Calculated properties

[Ba(C2H6O7P2)(H2O)7] dissolved in water (tricapped trigonal prismatic, singlet, ligand bound by 2 phosphoryl O, protonated at alcohol O and phosphoryl O ×2; ligand, in any protonation state: 1-hydroxyethane-1,1-diphosphonate) was studied in ωB97M-V/SMD//B3LYP-D4 with no outer waters, where its min. WBO(Ba–O_phosphoryl) equals 0.04, its highest Ba–phosphoryl O Wiberg bond index to the ligand equals 0.06 and its largest Ba–water Wiberg bond order equals 0.04.